AlBP<sub>2</sub> in P-4m2 was studied in vdW-DF-C09 (remark: doubtful: the cell and its end members may not have kept one structure), where its energy relative to the composition-weighted average of AlP and BP in their F-43m forms equals 250.9 meV/atom.
Within MACE-MPA-0 (machine-learned potential), Ta<sub>2</sub>NbN<sub>3</sub> in R32 is found to have a polycrystalline shear modulus in the Voigt-Reuss-Hill approximation of 172.2 GPa, an isotropic Young's modulus in the Voigt–Reuss–Hill (VRH) scheme of 452.7 GPa, a highest phonon frequency at q = 0 for the cell used in the calculation of 527.5 1/cm and an energy relative to the composition-weighted average of TaN and NbN in their P-6m2 forms of 0.115 meV/atom.
The (110) surface of MoNi in P4/mmm (9.2 Å film) was studied in GGA-PBEsol, where its E<sub>vac</sub> − E<sub>F</sub> equals 4.4 eV.
a WIrO<sub>4</sub>(001) slab in P2<sub>1</sub>/c (10.4 Å film) was studied in GGA-PBE (remark: doubtful), where its D(E) averaged from about 0.2 eV below to about 0.2 eV above E<sub>F</sub> equals 0.264 states/eV per atom.
lanthanum cobaltite (LaCoO<sub>3</sub>) in R-3c was studied in GGA-PBEsol, where its D(E) averaged from about 0.4 eV below to about 0.4 eV above E<sub>F</sub> equals 0.614 states/eV per atom.
a rhombohedral lithium niobate(11-20) slab in R3c (10.3 Å film) was studied in r2SCAN+rVV10, where its ionisation energy equals 7.3 eV.
A (010)-oriented surface of titanium monosilicide (TiSi) in Cmmm (10.3 Å film) was studied in GGA-PBE, where its D(E) averaged from about 0.2 eV below to about 0.2 eV above E<sub>F</sub> equals 0.708 states/eV per atom.
A neutral Pb-on-Se antisite in Pb2SSe in P4/nmm (32-atom cell) was studied in GGA-PBE (remark: doubtful), where its total spin moment m<sub>s</sub> of the cell equals 0.288 μB and its maximum local spin moment equals 0.137 μB.
A neutral v<sub>Ta</sub> center in LiGeTaO<sub>5</sub> in C2/c (32-atom cell) was studied in GGA-PBEsol, where its total spin moment m<sub>s</sub> of the cell equals 5 μB and its maximum local spin moment equals 0.739 μB.
Within r²SCAN, a neutral v<sub>Al</sub> center (site 3 of 5) in GaAl<sub>5</sub>P<sub>6</sub> in Cm (36-atom cell, from the pure elements) is found to have a defect formation enthalpy ΔH<sub>f</sub> of 5.4 eV.
GaAlSe<sub>3</sub> in Cc was studied in GGA-PBEsol, where its electron band mass equals 0.17 m₀.
A nanosheet of orthorhombic antimony triselenide in Pnma (1 layer) was studied in HSE06@PBE, where its calculated band gap E<sub>g</sub> equals 1.4 eV. When bulk Sb2Se3 (orthorhombic, Pnma) is measured, the band gap is 1.2 eV.